Computed values

r2SCAN+rVV10 run on free-standing (100) film of 3 cation layers cut from body-centred tetragonal (P42/mnm) ZnO, pristine surface, indexed using lattice parameters 5.5, 5.5 and 3.3 Å (remark: not checked against measurements) finished: mean bond length in cation plane 1 from each surface, averaged over both sides = 1.914 Å, mean bond length in cation plane 2 from each surface, averaged over both sides = 1.952 Å
r2SCAN+rVV10 run on bare Si(100) slab with buckled Si–Si dimers in p(2×2) periodicity, Si3H8 adsorbed, 1.18 nm² periodic slab model finished: minimum interatomic distance between H of the adsorbed molecule and Si of the substrate surface = 1.78 Å, maximum relative elongation of the molecule's Si–H bonds on adsorption = 5 %
HSE06 on r2SCAN geometries run on amorphous InGaZnO4, Zn atom (bonded to 4 O; 3.92 Å from the defect) at an O vacancy (charge +2; the missing O was bonded to 1 In and 3 Zn; nearest metals Zn at 2.0 Å, Zn at 2.1 Å, In at 2.3 Å, Zn at 2.6 Å and In at 3.2 Å) (remark: such values missed their lab check; a learned potential made the glass) finished: ⁶⁷Zn quadrupolar coupling constant C_Q = 29.3 MHz
r2SCAN+rVV10 on r2SCAN geometries run on an extra Sn atom in organosilicate glass (SiCOH) with two methyl groups to three Si, charge 0, mean over cells' lowest sites (remark: not checked against measurements; the glass is a bond-switching model) finished: E_sol (ref. bulk Sn) = 2.11 eV, solution energy relative to a free Sn atom = -1.28 eV
PBEsol (partly with r2SCAN force constants) + T-matrix and Boltzmann transport run on BN in F-43m, As on N's site, neutral, 1e20 defects/cm³ (remark: the same calculation in r2SCAN missed its lab check) finished: κ_lat at room temperature with the defects modeled as pure mass disorder = 357 W/m-K, LTC at room temperature with the defect modelled solely by changes in interatomic force constants = 658 W/m-K
r2SCAN meta-GGA run on quartz (silica) in No. 154, defect pair of a S substitutional on O and a B substitutional on Si (SO–BSi), charge -1, C1 symmetry, local vibrational mode: the highest of 2, in a phonon gap finished: tilt of the defect B atom's oscillation direction away from the c-axis = 29 degrees
ωB97M-V/C-PCM//B3LYP-D4 run on rupture of the Si–N linkage of Si(NH2)2F–NHSiH3 (a molecular model of silicon nitride) on reaction with the F⁻ ion in water, associative alternative to the lowest reaction path identified, at 1 M etchant with 4 more explicit waters (remark: this method missed its lab check; ωB97M-V's Si-N barriers are far below those from measured etch rates) finished: effective activation Gibbs energy at 25 °C (maximum rise above the lowest preceding minimum, reactants included) = 72.6 kJ/mol
PBEsol + Boltzmann transport run on fcc Ir(100) with 7.6 × 10¹⁴ O atoms/cm², randomly deposited and annealed, mean of 2 realizations, slab cross-section 118 Å² (remark: the same calculation in r2SCAN missed its lab check) finished: surface diffuseness 1 − p (0 = fully specular) = 0.690, Δρ·d per surface, thick-film limit = 5.07 μΩ cm nm
r2SCAN+rVV10 run on one lithium atom on free-standing monolayer 1H-MoSe2 with oxygen in place of one selenium of the upper face, binding site reached from above, in-plane periodic sheet, 81 atoms per cell excluding the adatom (remark: the spin state depends on the k-mesh) finished: absolute HOMO level on the vacuum scale, atom side = -3.89 eV, lowest unoccupied eigenvalue aligned to the electrostatic vacuum potential on the atom's side = -3.79 eV
optB88-vdW//rev-vdW-DF2 run on surface reaction SiClCH3* → CH3* + SiCl* on the Si termination of TiSi(210) indexed with b < c < a (remark: not checked against measurements) finished: reaction energy relative to isolated adsorbed species, without coadsorbate interactions = 0.72 eV
HSE06 on r2SCAN+rVV10 geometries run on a 4-layer stack of WSe2 in AbA BcB CaC BcB stacking, sites lettered from the bottom, anions in capitals (remark: not checked against measurements) finished: CBM weight on layer 1 from the bottom = 24 %, CBM weight on layer 2 from the bottom = 38 %, CBM weight on layer 3 from the bottom = 26 %, CBM weight on layer 4 from the bottom = 12 %
rev-vdW-DF2 run on substitutional B at the Ti site 1.8 Å below the Si-terminated C54-TiSi2(111) surface, c > b > a cell setting, B does not stay on the site when relaxed (remark: the clean surface is partly reconstructed; a host atom moved far off its site; metastable, as the impurity lies lower away from the site) finished: B z-coordinate relative to the top atoms of the clean slab (positive towards vacuum) = -0.99 Å, off-site relaxation distance of boron = 1.29 Å, B–Si nearest-neighbour distance = 1.99 Å, B–Ti nearest-neighbour distance = 2.20 Å, net charge on boron (Bader partitioning) = -1.42 e, maximum host-atom displacement Δr_max = 1.33 Å
B2GP-PLYP-D3(BJ)//ωB97X-D3(BJ) run on the gas-phase dissociative electron attachment e⁻ + AsClBr → AsCl⁻ + Br (remark: not checked against measurements) finished: 0 K thermochemical threshold energy = 1.35 eV
RPBE//rev-vdW-DF2 run on CH3CHC on the Si-terminated (111) surface of NiSi2 (remark: the same calculation in rev-vdW-DF2 missed its lab check) finished: formation energy ΔEf with respect to gaseous CH4 and H2 = 4.18 eV
HSE06 on r2SCAN geometries run on amorphous In-Ga-Zn oxide (In:Ga:Zn = 1:2:1), O atom (bonded to 1 Ga and 2 Zn at 1.83 to 1.98 Å), defect-free, quenched sample 3 (remark: such values missed their lab check; a learned potential made the glass) finished: ¹⁷O quadrupolar coupling constant C_Q = -3.32 MHz
r2SCAN+rVV10 on rescaled rev-vdW-DF2 geometries run on Al/Rh-terminated RhAl(110) with one Rh atom 2.3 Å below the surface replaced by P, phosphorus relaxes away from the ideal site (remark: the same calculation in rev-vdW-DF2 missed its lab check on pure metals; metastable, as a structure with a displaced host atom lies lower) finished: substitution energy of P for Rh (P referenced to gas-phase PH3 minus 3/2 H2, Rh to solid Rh) = 2.86 eV, segregation energy relative to the equivalent site 4.3 Å below the surface (negative if this site is favored) = -0.87 eV
HSE06 on r2SCAN geometries run on GaAs in F-43m, ordered alloy with Be on 1 of 8 Ga sites, neutral Ga7BeAs8 cell of symmetry F-43m, in shear on (111) along [11-2], other stresses relaxed (remark: not checked against measurements; a rough estimate, from a coarse k-mesh; earlier instabilities weren't tested) finished: ideal shear strength (estimated at the r2SCAN peak strain) = 6.62 GPa
HSE06 hybrid DFT run on O vacancy near the interface of SiO2 on Si0.75Ge0.25(001) strained to Si, 0.2 Å inside the Si0.75Ge0.25 layer from interface no. 2, 2-fold Si coordination (remark: one site in one model; one charge is only metastable; a charge may be bound only by the small cell; this method missed its lab check) finished: (+1/0) charge transition level above the a-SiO2 VBM = 3.38 eV, thermodynamic transition level (+1/0), energy below the conduction band minimum of amorphous SiO2 = 4.09 eV
r2SCAN + Boltzmann transport with a constant mean free path run on antiperovskite Ni3InN, after r2SCAN structural relaxation (remark: this method missed its lab check) finished: normal Hall coefficient at 295 K (low field, negative for n-type conduction) = 6.55 ×10⁻¹⁰ m³/C
HSE06 hybrid DFT run on one added water molecule (whole or as two hydroxyls) in amorphous In-Zn oxide (In:Zn = 5:1), at a site beside a void where it rests at charge 0 as two hydroxyls, with O bonded to Zn at 2.01 Å, Zn at 2.06 Å, In at 2.16 Å, and O bonded to In at 2.25 Å, In at 2.27 Å, In at 2.28 Å (remark: a learned potential made the glass; not checked against measurements, and a related check on crystals missed; one site in one model; includes a lasting rearrangement of the glass) finished: energy of the hydroxyl pair with respect to the undissociated molecule = -0.55 eV
r2SCAN+rVV10 run on ZrO2 (Pca2₁) doped with C at 6.25% of the cation sublattice, zero stress, one Zr30C2O64 special quasirandom structure (SQS) finished: volume per cation site = 33.92 Å³, mean polar displacement of the anions from their fluorite sites = 0.260 Å
PBE0-D3(BJ)//ωB97X-D3(BJ) run on gas-phase ion-pair formation e⁻ + (SiMe2OMe)2O → CH3OSi(CH3)2OSi(CH3)2OCH2⁺ (rearranged) + H⁻ + e⁻, parent molecule: 1,3-dimethoxytetramethyldisiloxane (remark: not checked against measurements) finished: 0 K thermochemical threshold energy = 9.05 eV
ωB97M-V//ωB97X-D3(BJ) run on gas-phase ion-pair formation e⁻ + SiMe(vinyl) → SiMe⁺ + C2H3⁻ + e⁻ (remark: not checked against measurements) finished: 0 K thermochemical threshold energy = 9.79 eV
rev-vdW-DF2 run on scission of surface-bound CHCCHCC into surface-bound CHCC and CHC on the Al/Ir termination of IrAl(110) (remark: not checked against measurements) finished: reaction energy relative to isolated adsorbed species, without coadsorbate interactions = 1.07 eV
r2SCAN+rVV10 run on rock salt AlN with Sc on 33.3% of the cation sites, stress-free, one quasi-random Al32Sc16N48 cell (remark: this method missed its lab check) finished: ΔE relative to wurtzite = 117.7 meV per formula unit
rev-vdW-DF2//r2SCAN+rVV10 run on O adsorbed on clean Al(111), coverage 14.5 nm⁻², reaction 1/2 O2(g) → O(surface), in-plane supercell area: 0.83 nm2 (remark: r2SCAN+rVV10 missed its lab check) finished: mean differential reaction energy over the range from zero to this coverage = -4.85 eV, coverage-averaged reaction energy, 10.9 nm⁻² → this coverage = -5.12 eV
HSE06 hybrid DFT run on Cu_ad on free-standing ML InSe (remark: the same atoms are lower as another defect; not checked against measurements) finished: binding energy of the free neutral atom to the sheet (positive if bound) = 1.12 eV
r2SCAN meta-GGA run on non-crystalline In–Ga–Zn oxide with [In]:[Ga]:[Zn] = 1:1:2, In atom (bonded to 5 O and 1 H; to 5 O without the defect; 2.06 Å from the defect) at an O vacancy holding one H (charge -1; as H on metal; the missing O was bonded to 1 In, 1 Ga and 2 Zn; nearest metals Zn at 2.0 Å, Ga at 2.0 Å, In at 2.1 Å, Zn at 2.3 Å and Zn at 3.4 Å) (remark: such values missed their lab check, which had only other elements; a learned potential made the glass; it may ionize in a larger cell; metals trap two of the electrons, and in HSE06 such forms are almost never as stable as charge +1) finished: ¹¹⁵In NQCC (C_Q) = -210 MHz, quadrupolar asymmetry = 0.80
r2SCAN meta-GGA run on Ga dangling bond (backed by three N) with added O near the interface of SiO2 on the polar faces of GaN, 0.6 Å deep in GaN, interface 1, Ga-face (0001) GaN/SiO2 (remark: one site in one model; a lower structure may be missing; the passivant also bonds to other atoms; a nearby site is lower; a lower state of another sort isn't counted; the same calculation in HSE06 missed its lab check) finished: ε(+1/-1) − E_VBM, GaN = 0.33 eV
r2SCAN+rVV10 run on antipolar orthorhombic Pbca Hf0.5Zr0.5O2 with a carbon cation fraction of 12.5%, zero stress, one Hf14Zr14C4O64 special quasirandom structure (SQS) finished: mean C charge state from Bader partitioning, positive for electron loss = 2.37 e, mean Hf charge state from Bader partitioning, positive for electron loss = 2.72 e, mean Zr charge state from Bader partitioning, positive for electron loss = 2.67 e, mean O charge state from Bader partitioning, positive for electron loss = -1.33 e
DFT-LDA run on wurtzite AlN with La on 16.7% of the cation sites, (0001) film at -1% biaxial strain, one quasi-random Al40La8N48 cell, lowest unconstrained path found for polarization reversal in 48 formula units (remark: not checked against measurements) finished: energy barrier for polarization reversal = 50.1 meV per formula unit
DD-RSH-CAM run on tungstenite (tungsten disulfide) in No. 194, Mn substitutional on W (MnW) (remark: this method missed its lab check) finished: max. stable charge state q = 0.00 e